DFT results

Within DFT (LDA), a (111) BaTiO3/BaSnO3 perovskite SL (1:1 cation layers per repeat, no external stress) (remark: not checked against measurements) is found to have a total energy minus the combined energy of 0.5 BaTiO3 and 0.5 BaSnO3, each in the perovskite structure of -45.1 meV per formula unit.